Simulation summary

Crystal & Case & Functional & Remark & Result \\
\hline
CH on the (0001) surface of ruthenium precovered with 5.9 nitrogen atoms per nm² & 1.02 nm² cell & r2SCAN+rVV10//rev-vdW-DF2 & the same calculation in rev-vdW-DF2 missed its lab check on clean surfaces & formation energy with CH$_{4}$(g) and H$_{2}$(g) as reference states 1.08 eV; change in E$_{ads}$ with respect to the pristine surface (positive = less strongly bound) 0.64 eV \\
gas-phase EI fragmentation TiOF + e⁻ → [TiO]⁺ + F + 2e⁻ & - & CCSD(T)//ωB97X-D3(BJ) & not checked against measurements; some of this molecule's thresholds have a large triples correction & thermochemical reaction threshold ΔE(0 K) 12.76 eV \\
silicon nitride wet-etch step in which aqueous H$_{3}$O⁺ breaks the Si-N bond of the model cluster Si(NH$_{2}$)$_{3}$-NHSi(NH$_{2}$)$_{3}$ by acid hydrolysis & 3 further explicit waters, etchant at 1 mol/L, associative path & ωB97M-V/C-PCM//B3LYP-D4 & this method missed its lab check & Gibbs free energy of association of the separated reactants into the reactant complex at 25 °C -41.2 kJ mol⁻¹; first transition-state free energy referenced to the reactants at infinite separation (silicon–oxygen bond formation, 25 °C) -6.4 kJ mol⁻¹; Gibbs free energy of the first intermediate (adduct) relative to the separated reactants at 25 °C -33.6 kJ mol⁻¹; relative free energy at 25 °C of the adduct formed as the second intermediate, with the sum of the isolated reactants set to zero -55.9 kJ mol⁻¹; Gibbs free energy of TS3 (H transfer) relative to the separated reactants at 25 °C -43.3 kJ mol⁻¹; Int3 adduct free energy vs. free reactants (25 °C) -84.6 kJ mol⁻¹ \\
1,2,4-triazole adsorbed on hydroxylated monoclinic HfO2(-111), with 2.3 terminal OH and 2.3 bridging OH per nm² & coverage 0.76 per nm², intact & r2SCAN+rVV10 & - & surface distortion energy 0.23 eV; E(adsorbate in adsorbed geometry) − E(relaxed free adsorbate) 0.05 eV; adsorbate-slab interaction energy, excluding deformation energies -1.94 eV; ΔE$_{c}$,nl on adsorption (nonlocal dispersion term) -0.32 eV \\